compound & system & method & remark & (+2/0) charge transition level above the VBM of amorphous InGaZnO4 [eV] \\
\hline
O vacancy near the amorphous SiO2/amorphous InGaZnO4 interface (model 2) & 0.4 Å into the amorphous SiO2 from interface 1 & HISS & one site in one model; includes a wider rearrangement of the stack; the same calculation in HSE06 missed its lab check & 2.11 \\